DFT results

The S-vacancy pair (S$_{\mathrm{C}}$–v$_{\mathrm{C}}$) in 4H-SiC (4H structure, net charge +2, Cs-symmetric geometry) was studied in PBEsol at r2SCAN's lattice, where its mean S–Si distance (defect S to 3 Si neighbours) equals 2.188 Å.
The S-Te pair (S$_{\mathrm{Si}}$–Te$_{\mathrm{Si}}$) in diamond cubic Si (+2 charge state, C_3v configuration) was studied in DFT-r2SCAN, where its mean S–Si distance over 3 neighbors of the defect S atom in a 64-site cell with one k-point equals 2.284 Å and its total spin magnetic moment equals 0 Bohr magnetons.